According to r²SCAN+rVV10, H₂O₂/GaAs(110), clean surface (undissociated, 0.74 molecules/nm²) (remark: at best metastable, as a reacted form is lower in r2SCAN+rVV10) has a length of the shortest adsorbate-to-surface O-Ga bond of 2.13 angstrom, a largest O-H bond length change, adsorbed minus free molecule of 0.024 angstrom and a largest change in O-O bond length on adsorption of -0.004 angstrom.